compound; space group; system; measured; method; remark; effective mass of electrons [m_e]
PbAl2ZrO6; R32; -; -; rev-vdW-DF2; -; 1.96
ordered Ga0.625In0.375N; P3m1, No. 156; -; -; DFT (r2SCAN); -; 0.11
GeSi9; Cm; +2% uniaxial strain along [010]; -; DFT (PBEsol); doubtful: the gap is so narrow that the bands may be inverted; 0.28
SnHf3O8; Immm, No. 71; same cell size and shape as SnGe3O8; -; DFT (PBEsol); -; 0.61
Ba2SrTi3O9; Cmmm, No. 65; -2% (001) biaxial strain; -; DFT (r2SCAN); -; 0.62
MgZnO2; Cm; -0.75% uniaxial strain along [100]; -; DFT (PBE); -; 0.26
ordered PbS0.25Se0.75; Pmm2, No. 25; -; -; r2SCAN+rVV10; doubtful; 0.15
BaSrHfPbO6; F-43m, No. 216; -; -; SCAN; doubtful; 0.33
K4AgAuBi2; C2/m, No. 12; -; -; DFT (PBE); -; 0.20
Bi2FeAlO6; R3, No. 146; +1% (0001) biaxial strain; -; DFT (PBEsol); "not the ground state; doubtful: two programs disagree under PBEsol"; 4.91
BaAlBO3F2; P-62c, No. 190; (0001)-plane biaxial strain: -1.5%, cell clamped out of plane; -; DFT (PBEsol); -; 0.45
Ag2ZnSiS4; I-42m; -; -; DFT (PBE); -; 0.19
GeHfO4; P21/m, No. 11; uniaxial [100] strain of +1.5%; -; DFT (PBEsol); doubtful: the cell may not be fully relaxed; 0.65
SrPbF4; P4/nmm, No. 129; same cell size and shape as BaPbF4; -; r2SCAN+D3(BJ); -; 0.67
LiNaTa2O6; P4/mmm, No. 123; -; -; LAK; doubtful; 0.45
beta-quartz SiO2; -; uniaxial [1-100] strain of +1%; SiO2 (amorphous): electron mass = 0.5 m_e (film, tunnelling effective mass, thermally grown thin oxide, Fowler-Nordheim tunnelling); AM05; -; 0.53
YScIn2N4; Pm; +3% biaxial strain in the (001) plane, other dimensions held; -; DFT (r2SCAN); -; 0.20
KLiNb2O6; R32, No. 155; -; -; DFT (PBEsol); -; 0.48
SbSeS; C2/m; -; -; PBE+D3(BJ); -; 0.25
Cs2ScTlCl6; Fm-3m, No. 225; (001)-plane biaxial strain: +1.6%, cell clamped out of plane; -; DFT (LDA); -; 1.28
NbOBrI; -; sheet, -0.75% biaxial strain in its plane; -; DFT (PBE); -; 0.65
ordered GaP0.25As0.75; Cm, No. 8; -; GaP0.25As0.75 (alloy, F-43m): electron mass = 0.15 m_e (5.7e+18 carriers per cm³, 300 K, n-type, reflectivity and Faraday rotation); DFT (PBEsol); -; 0.08
Pb3Sn2TiO9; Pm, No. 6; -; -; PW91; -; 0.43
ZnSn3O4; I4mm, No. 107; uniaxially strained by +2% along [001], zero transverse strain; -; PBE+U+D3(BJ)-ATM; -; 0.38